Calculations on Rb2KLaCl6 (P21/c) with r2SCAN+rVV10 yield a formation enthalpy of -2.52 eV/atom. Calculations on Pd6AgSn (P4/mmm) with DFT (r2SCAN) yield a formation enthalpy of -0.26 eV/atom. Calculations on RbCrIO6 (C2) with DFT (r2SCAN) yield a formation enthalpy of -1.26 eV/atom. With DFT (r2SCAN), we obtain for ZrPdGa2 (Pnma) a formation enthalpy of -0.73 eV/atom. With DFT (r2SCAN), we obtain for Mg2Pt6B (P4/mmm) a formation enthalpy of -0.61 eV/atom. Calculations on K3SbCl7 (Cm) with r2SCAN+rVV10 yield a formation enthalpy of -1.66 eV/atom. Calculations on La2Au4ZnBi (P-3m1) with DFT (r2SCAN) yield a formation enthalpy of -0.73 eV/atom. With DFT (r2SCAN), we obtain for FrRbAg2F5 (P4/mmm) a formation enthalpy of -2.04 eV/atom. Calculations on Pt2InTe3 (P-3m1) with r2SCAN+rVV10 yield a formation enthalpy of -0.48 eV/atom. Calculations on MgIr4Ge6 (I-42m) with DFT (r2SCAN) yield a formation enthalpy of -0.37 eV/atom. Calculations on NaIrF6 (R-3) with DFT (r2SCAN) yield a formation enthalpy of -2.08 eV/atom. Calculations on Pd4CuAs2 (P4/mmm) with DFT (r2SCAN) yield a formation enthalpy of -0.23 eV/atom. With DFT (r2SCAN), we obtain for RbAgTcF6 (P-31c) a formation enthalpy of -2.36 eV/atom. Calculations on Ba2AuIn3Ga4 (P-4m2) with DFT (r2SCAN) yield a formation enthalpy of -0.50 eV/atom. Calculations on CaInAs (P4/nmm) with r2SCAN+rVV10 yield a formation enthalpy of -0.88 eV/atom. Calculations on Sr8RhGa2 (C2/m) with DFT (r2SCAN) yield a formation enthalpy of -0.20 eV/atom. Calculations on Sc3As2P (P-3m1) with DFT (r2SCAN) yield a formation enthalpy of -1.62 eV/atom. Calculations on Ba3Sr3Ca2 (Pmmm) with DFT (r2SCAN) yield a formation enthalpy of 0.02 eV/atom. With DFT (r2SCAN), we obtain for Sr2Au4InGe3 (P-4m2) a formation enthalpy of -0.54 eV/atom. With DFT (r2SCAN), we obtain for Ca3AgGa (Cmcm) a formation enthalpy of -0.32 eV/atom. Calculations on PrCuSn (P63/mmc) with DFT (r2SCAN) yield a formation enthalpy of -0.64 eV/atom. Calculations on NiPtAl (I4mm) with DFT (r2SCAN) yield a formation enthalpy of -0.65 eV/atom. With DFT (r2SCAN), we obtain for PbTi4(PO4)6 (R-3) a formation enthalpy of -2.72 eV/atom. Calculations on CsPuCl5 (C2/c) with r2SCAN+rVV10 yield a formation enthalpy of -2.22 eV/atom. Calculations on Mg3FeO4 (P-1) with r2SCAN+U yield a formation enthalpy of -2.63 eV/atom. Calculations on Na2MnCrF7 (P3121) with r2SCAN+U yield a formation enthalpy of -3.03 eV/atom. Calculations on LaPtAl (Pnma) with DFT (r2SCAN) yield a formation enthalpy of -1.12 eV/atom. Calculations on La4BiPS2 (P2/m) with r2SCAN+rVV10 yield a formation enthalpy of -1.97 eV/atom. Calculations on MgMn5P3 (Cmcm) with DFT (r2SCAN) yield a formation enthalpy of -0.42 eV/atom. Calculations on Sc2Ir4GaSi3 (P-4m2) with DFT (r2SCAN) yield a formation enthalpy of -0.96 eV/atom. With r2SCAN+rVV10, we obtain for Nd6IrBr10 (P-1) a formation enthalpy of -1.88 eV/atom. Calculations on Sr2AlHO3 (I4mm) with DFT (r2SCAN) yield a formation enthalpy of -2.66 eV/atom.